{"formula": "clean, distorted cubic TaN(100) surface", "case": "N atom (bonded to 2 C and Si, and to Ta of the surface; one of 2 alike) of intact adsorbed SiMe2(NMe2)2, coverage 0.65 per nm²", "xc": "r2SCAN ΔSCF on r2SCAN+rVV10 geometries", "remark": "not checked against measurements; the thin slab distorts; the surface is metastable, as it has a lower form; partly dissociated, with a bond stretched by over 18%; the slab is probably too thin, so it may be 0.4 eV off", "initial-state part of the N 1s shift (relative to N bonded to 2 C and Si in gaseous SiMe2(NMe2)2, after adding the adsorbate-free surface's work function) [eV]": 1.33}